| Formula | Symmetry | Theory | Remark | Result |
|---|---|---|---|---|
| Mn2Li3Au3 | Pmmm | SOGGA11 | not the ground state; doubtful: it relaxed to a cell whose proportions differ from the given one's by over 8% | total magnetic moment per atom 1.03 μ_B/atom |
| Mn4N | Pm-3m | PBEsol+DMFT | - | maximum long-time d-shell magnetic moment in the paramagnetic phase 3.012 μB; max. instantaneous d moment 3.365 μB |